Calculated properties

We ran DFT-HSE06 on the hydrogen-nitrogen pair (H_i–N_O) in anatase TiO2 (I41/amd) (remark: N_O–H_i(+6) may not be converged) and found that its binding energy Eb for N_O⁵⁺ + H_i⁺ → (N_O-H_i)⁶⁺ (energy released on pairing) is -0.17 eV. We ran DFT-HSE06 on the fluorine-sulfur pair (F_i–S_O) in baddeleyite-type HfO2 (remark: S_O–F_i(+6) can rearrange into a lower defect; S_O–F_i(+6) may not be converged; S_O–F_i can rearrange into a lower defect; the host may rearrange around S_O(+6); S_O(+6) may not be converged; the host may rearrange around F_i(0); F_i can rearrange into a lower defect) and found that its binding energy Eb for S_O⁶⁺ + F_i⁰ → (S_O-F_i)⁶⁺ (energy released on pairing) is 1.97 eV. We ran DFT-HSE06 on Si on Al's site next to Si on Al's site in rhombohedral LaAlO3 (R-3c) and found that its binding energy Eb for Fermi energy at the valence band edge (energy released on pairing) is -0.23 eV, its binding energy Eb for Fermi energy at mid-gap (energy released on pairing) is -0.23 eV, its binding energy Eb for Fermi energy at the conduction band edge (energy released on pairing) is -0.23 eV and its binding energy Eb for neutral pair from neutral constituents (energy released on pairing) is -0.23 eV. When the silicon-boron pair (SiAl–BAl) in aluminum nitride AlN is calculated with PBE0, the binding energy Eb for B_Al⁺ + Si_Al⁺ → (B_Al-Si_Al)²⁺ (energy released on pairing) is -0.38 eV, the binding energy Eb for B_Al⁰ + Si_Al⁺ → (B_Al-Si_Al)⁺ (energy released on pairing) is 0.01 eV and the binding energy Eb for B_Al⁰ + Si_Al⁻ → (B_Al-Si_Al)⁻ (energy released on pairing) is 0.98 eV. We ran DFT-HSE06 on C on O's site next to Zr on In's site in bixbyite In2O3 (Ia-3) (remark: the host may rearrange around C_O–Zr_In(+5); C_O–Zr_In(+5) may not be converged; the host may rearrange around C_O(+4)) and found that its binding energy Eb for C_O⁴⁺ + Zr_In⁺ → (C_O-Zr_In)⁵⁺ (energy released on pairing) is -1.68 eV. We ran DFT-HSE06 on Al on Si's site next to interstitial Co in diamond cubic Si (Fd-3m) and found that its binding energy Eb for Al_Si⁻ + Co_i⁺ → (Al_Si-Co_i)⁰ (energy released on pairing) is 0.67 eV. When a zirconium–oxygen divacancy (VZr–VO) in hafnium zirconium oxide HfZrO4 (Pc) (an ordered alloy) is calculated with PBE0 (remark: v_O–v_Zr(-6) may not be converged; v_Zr can rearrange into a lower defect), the binding energy Eb for v_O²⁻ + v_Zr⁴⁻ → (v_O-v_Zr)⁶⁻ (energy released on pairing) is -0.49 eV. When the oxygen-carbon pair (ON–CN) in β-Si3N4 is calculated with DFT-HSE06, the binding energy Eb for Fermi energy at the valence band edge (energy released on pairing) is -0.51 eV and the binding energy Eb for Fermi energy at mid-gap (energy released on pairing) is 0.81 eV. We ran DFT-HSE06 on the oxygen-nitrogen pair (O_i–N_i) in 4H-SiC (P63mc) (remark: N_i–O_i can rearrange into a lower defect; N_i can rearrange into a lower defect) and found that its binding energy Eb for Fermi energy at the valence band edge (energy released on pairing) is 2.06 eV, its binding energy Eb for Fermi energy at the conduction band edge (energy released on pairing) is 0.64 eV and its binding energy Eb for neutral pair from neutral constituents (energy released on pairing) is 1.17 eV. We ran DFT-HSE06 on the scandium-gallium pair (ScZr–GaZr) in monoclinic ZrO2 (remark: the host may rearrange around Ga_Zr–Sc_Zr(0)) and found that its binding energy Eb for neutral pair from neutral constituents (energy released on pairing) is 1.60 eV. We ran PBE0 on the vacancy-lithium pair (VO–LiZn) in indium gallium zinc oxide InGaZnO4 (P2/m) (an ordered alloy) and found that its binding energy Eb for Li_Zn⁻ + v_O²⁺ → (Li_Zn-v_O)⁺ (energy released on pairing) is 0.80 eV and its binding energy Eb for Li_Zn⁻ + v_O⁰ → (Li_Zn-v_O)⁻ (energy released on pairing) is 0.11 eV. When the beryllium-beryllium pair (BeB–BeB) in cubic BAs is calculated with DFT-r2SCAN, the binding energy Eb for Be_B⁻ + Be_B⁻ → (Be_B-Be_B)²⁻ (energy released on pairing) is -0.43 eV.